| Formula | Space group | Case | Theory | Remark | Atomic spin population (Voronoi partitioning) [electrons] |
|---|---|---|---|---|---|
| diamond cubic Si | Fd-3m, cubic | Sn-Si pair (Sn_Si–Si_i), charge +1, spin 1/2, about Cs symmetry, nucleus: Sn with 5 Si at 2.52 to 2.68 Å, part of the defect, 2.68 Å from the atom with the most spin | r2SCAN on HSE06 geometries | this charge is never the stable one | 0.013 |